When an Au interstitial in GeAsSe (Pnna) is calculated with HSE06 hybrid DFT (remark: a lower state may be missing; spin-orbit coupling matters here, and is left out; less sure for a partly filled d or f shell; this method missed its lab check), the transition level above valence band (+1/-1) is 1.92 eV and the transition level below conduction band (+1/-1) is 0.37 eV.